DFT results

crystal, symmetry, case, theory, result
Ag2La4HgSn, "Pmmm, No. 47", -, PBEsol, electronic density of states near the Fermi level (within about 0.4 eV) 0.963 states/eV per atom; VRH shear modulus G 16.77 GPa; isotropic Young's modulus in the Voigt–Reuss–Hill (VRH) scheme 45.84 GPa; largest normal-mode wavenumber at the simulation cell's Brillouin-zone center 139.4 cm⁻¹; isotropic Poisson ratio (VRH) 0.367; polycrystalline longitudinal sound velocity 3.115 km/s
LaGa2Ge2, "P-3m1, No. 164", "Va_Ga^0, 30-atom cell", r2SCAN, electronic density of states near the Fermi level (within about 0.4 eV) 0.278 states/eV per atom